DFT results

Task: estimate the EAM (force field) result for Fe2PtPd in Pmmm (remark: without LO-TO splitting).
Answer: highest Γ-point phonon frequency 244 1/cm

Q: What does PET-MAD-S 1.6 (machine-learned potential) give for monoclinic Mo3Ti2 in No. 12?
A: The enthalpy of formation is -0.11 eV/atom.

Q: What does HSEsol give for the (11-20) trigonal AlInAsSb surface in No. 156 (13.0 Å film)?
A: The CBM depth below vacuum is 3.93 eV.

Task: estimate the PBE+D3(BJ) result for an isolated sheet of monoclinic HgCd3Cl5Br3 in No. 8 (2 layers) (remark: doubtful).
Answer: IP 7.39 eV